Formula & Space group & Case & Theory & Remark & Result \\
\hline
C$_{30}$H$_{24}$Cl$_{2}$N$_{8}$O$_{2}$ & P$\bar{1}$, triclinic & - & r2SCAN+rVV10 shifted to the HSE06 gap & - & principal refractive index at 589 nm (axis inclined 38° to c) 1.59; n (λ = 589 nm, E at 35° to b) 1.93; refractive index for 589 nm light polarised at an angle of 36° to the a-axis 2.07 \\
rubidium sodium vanadium oxide (RbNaV$_{2}$O$_{6}$) & C2/c, monoclinic & - & r2SCAN & - & n-type DOS effective mass 13 m_e; conduction band effective density of states N$_{c}$ at room temperature 1.1e+21 cm^-3; energy offset of the second conduction band from the first 0.00 eV; hole mass 19 m_e; valence band DOS mass 23 m_e; VB effective density of states at room temperature 2.7e+21 cm^-3 \\
Cu2HfTeS2 & C2/m & - & r2SCAN & - & number of 3d electrons per copper atom in filled states 9.7; occupied Cu 3d band center relative to the valence band maximum -2.97 eV; number of 5d electrons per hafnium atom in filled states 2.9; number of 5s electrons per tellurium atom in filled states 1.7; occupied Te 5s band center relative to the valence band maximum -12.20 eV; number of 5p electrons per tellurium atom in filled states 4.6 \\
Al$_{2}$VO(BO$_{3}$)$_{2}$ & R32, rhombohedral & - & r2SCAN+U & - & highest spin moment in any atom-centred sphere 2.33 Bohr magnetons \\
Rb2Ba3US6 & C2/m & - & r2SCAN+rVV10 & - & average volume per atom 31.0 Å3/atom \\
C$_{20}$H$_{11}$ClN$_{2}$O$_{2}$ & P$\bar{1}$, triclinic & - & r2SCAN+rVV10 shifted to the HSE06 gap & - & direct absorption onset at α = 1 μm⁻¹ 3.57 eV; calculated excess of the optical onset over the energy gap 0.05 eV; direct absorption onset at α = 10 μm⁻¹ 3.62 eV; direct contribution to the absorption coefficient at 589 nm 0.00 per μm; ideal solar cell efficiency for a 0.5 μm thick absorber with direct absorption only 1.0 % \\
monoclinic Li$_{2}$SnO$_{3}$ & - & - & r2SCAN & - & C$_{11}$ 241 GPa; C$_{12}$ 74.6 GPa; C$_{13}$ 27.2 GPa; C$_{22}$ 234 GPa; C$_{23}$ 28.4 GPa; C$_{33}$ 176 GPa \\
TiPd2Au3 & P21/m & - & r2SCAN & - & bare plasma frequency ω$_{pl}$ 2.91 eV; root mean square (RMS) electron velocity on the Fermi surface 3.38 ×10⁵ m/s; ρλ 21.8 ×10⁻¹⁶ Ω m²; lowest Drude plasma frequency 2.46 eV; highest plasma frequency ω$_{p}$ in any direction 3.36 eV; best-axis ρλ 14.9 ×10⁻¹⁶ Ω m² \\
Rb$_{2}$Ca$_{2}$Si$_{3}$O$_{9}$ & Pc, monoclinic & - & HSE06 & - & calculated band gap 5.79 eV \\
InPTe$_{4}$ & P$\bar{4}$2c, tetragonal & - & r2SCAN+rVV10 & - & rate of change of the band gap with pressure -317 meV/GPa; calculated ∂E$_{g}$/∂(ln V) 4.84 eV; calculated volume deformation potential of the minimum direct band gap 5.86 eV; bulk modulus of elasticity 15.3 GPa \\
titanium molybdenum nitride (TiMo$_{3}$N$_{4}$) & Pm$\bar{3}$m, cubic & - & r2SCAN & - & reflectance at a wavelength of 450 nm 69 %; reflectance at a wavelength of 550 nm 75 %; reflectance at a wavelength of 633 nm 78 %; reflectance at a wavelength of 650 nm 78 % \\
silver titanium oxide (AgTiO$_{3}$) & P$\bar{1}$, triclinic & - & r2SCAN & - & Ti–O nearest-neighbor distance 1.79 angstrom; Ag–O nearest-neighbor distance 2.01 angstrom \\
SbPF6 & Pm & 121Sb Mössbauer spectrum & r2SCAN+rVV10 & - & Sb isomer shift relative to InSb -5.91 mm/s; Sb quadrupole coupling constant 18.20 mm/s; main component V$_{zz}$ of the EFG tensor at Sb -41.5 ×10²¹ V/m²; asymmetry parameter η of the Sb EFG tensor 0.34 \\
barium calcium gallium oxide (Ba$_{2}$CaGa$_{2}$O$_{6}$) & I4/mmm, tetragonal & - & r2SCAN & - & hole effective mass in the ab plane 0.83 m_e \\
NbB$_{5}$O$_{10}$ & P2$_{1}$/c, monoclinic & - & r2SCAN & - & m$_{e}$* at 20° from c 5.6 m_e; CB effective mass m$_{e}$* at 20° from the a* direction 6.7 m_e; m$_{e}$* along b 19 m_e \\
VIr2Pt & P4/mmm & - & r2SCAN & - & resistivity–mean free path product along the worst axis 8.27 ×10⁻¹⁶ Ω m²; spin polarization P of the electric current 19 % \\
erbium ruthenium germanide (Er$_{3}$Ru$_{2}$Ge$_{3}$) & Cmcm, orthorhombic & - & r2SCAN & - & bulk modulus B$_{0}$ 115 GPa \\
palladium copper germanide (PdCu$_{5}$Ge$_{2}$) & Pbam, orthorhombic & - & r2SCAN & - & resistivity–mean free path product along the worst axis 10.2 ×10⁻¹⁶ Ω m² \\
barium manganese tungsten oxide (Ba$_{3}$Mn$_{2}$WO$_{9}$) & P$\bar{3}$m1, trigonal & - & r2SCAN+U & - & modulus of elasticity in shear 75.6 GPa; tensile modulus 193 GPa; Poisson's coefficient ν 0.28; density 7.14 g/cm³; bulk modulus of elasticity 143 GPa; universal anisotropy 0.74 \\
Mg-Pd-Au-Sn compound MgPdAuSn & F$\bar{4}$3m, cubic & - & r2SCAN & - & Au–Sn nearest-neighbor distance 2.85 angstrom; Mg–Pd nearest-neighbor distance 2.85 angstrom \\
SrUNbO6 & P-31c & - & HSE06 & - & max abs(m) in U atomic spheres 0.88 Bohr magnetons \\
rubidium cerium chloride (RbCeCl$_{4}$) & Pnma, orthorhombic & - & r2SCAN+U & - & formation energy -2.58 eV per atom \\
C$_{22}$H$_{32}$CdN$_{12}$O$_{10}$ & P$\bar{1}$, triclinic & - & r2SCAN+rVV10 & - & E$_{hull}$ 178 meV per atom; cohesive energy per atom 4.67 eV per atom; density 1.80 g/cm³ \\
delafossite AgScO2 & R-3m & - & r2SCAN & - & effective mass of electrons 0.63 m_e \\
yttrium platinum copper antimonide (Y$_{2}$Pt$_{4}$CuSb$_{3}$) & P$\bar{4}$m2, tetragonal & - & r2SCAN & - & electronic DOS at the Fermi energy 0.45 per eV per atom \\
Ca3EuN2I2 & P3m1 & - & r2SCAN & - & formation energy -1.38 eV per atom \\
CoTe$_{2}$I & P$\bar{1}$, triclinic & - & r2SCAN+rVV10 & - & interband contribution to ε$_{2}$ at 3 eV 9.9; interband contribution to ε$_{2}$ at 5 eV 4.7 \\
Y-Ag-Au-Zn compound YAgAuZn & F$\bar{4}$3m, cubic & - & r2SCAN & - & mean Y Bader volume 14.4 Å3; mean Ag Bader volume 21.5 Å3; mean Au Bader volume 25.8 Å3; mean Zn Bader volume 16.1 Å3 \\
Zr-Zn-In compound Zr$_{12}$ZnIn$_{3}$ & P4/mmm, tetragonal & - & r2SCAN & - & interband contribution to ε$_{2}$ at 3 eV 15; interband contribution to ε$_{2}$ at 5 eV 5.5 \\
Ba$_{2}$AuGeSi$_{2}$ & Fmmm, orthorhombic & - & r2SCAN & - & mean Ba Bader volume 27.6 Å3; mean Au Bader volume 30.1 Å3; mean Ge Bader volume 27.1 Å3; mean Si Bader volume 24.1 Å3 \\
Na4Ce3PmS8 & R-3m & - & HSE06 & 4f levels left out & calculated band gap 2.85 eV \\
Ag$_{3}$(AsF$_{6}$)F$_{6}$ & P$\bar{1}$, triclinic & - & r2SCAN & - & n-type DOS effective mass 1.4 m_e; conduction band effective density of states N$_{c}$ at room temperature 4.2e+19 cm^-3; gap to the next-higher conduction band in the same spin channel 0.82 eV; opposite-spin CB edge relative to the overall CB minimum 0.25 eV; hole mass 4.6 m_e; valence band DOS mass 4.5 m_e \\